DFT results

Task: estimate the r2SCAN-D4//ωB97X-D3(BJ) result for gaseous NO3 (name: the neutral radical of the nitrato ligand) (remark: not checked against measurements).
Answer: vertical ionization energy 12.93 eV, adiabatic ionization energy (the cation is in loosely held pieces) 11.88 eV, vertical electron affinity 3.21 eV and anion vertical detachment energy 3.59 eV

Task: estimate the B2GP-PLYP-D3(BJ)//ωB97X-D3(BJ) result for gaseous Mg(NEtMe)(OH) (name: (ethylmethylamido)(hydroxo)magnesium) (remark: not checked against measurements).
Answer: vertical ionization energy 7.46 eV, adiabatic ionization energy 7.23 eV, adiabatic electron affinity 0.31 eV and anion vertical detachment energy 0.93 eV

Task: estimate the PBE0-D3(BJ)//ωB97X-D3(BJ) result for gaseous RhOF2 (name: difluorooxorhodium) (remark: not checked against measurements).
Answer: vertical ionization energy 11.48 eV, vertical electron affinity 2.40 eV and adiabatic electron affinity 3.10 eV

Task: estimate the r2SCAN-D4//ωB97X-D3(BJ) result for gaseous PbBr (name: lead monobromide) (remark: not checked against measurements).
Answer: vertical ionization energy 7.41 eV, adiabatic ionization energy 7.36 eV, vertical electron affinity 1.20 eV, adiabatic electron affinity 1.37 eV and anion vertical detachment energy 1.41 eV